Calculated properties

At the r2SCAN+rVV10 level, the 119Sn Mössbauer resonance in orthorhombic InGaSn$_2$S$_5$ (Cmc2$_1$) shows a mean isomer shift δ with respect to CaSnO$_3$ or SnO$_2$ of 3.63 mm/s. According to r2SCAN+rVV10, CaLaN (P3m1) has a real part of the dielectric constant at a wavelength of 633 nm of -0.05 and an optical dielectric constant (imaginary part, 633 nm) of 5.6.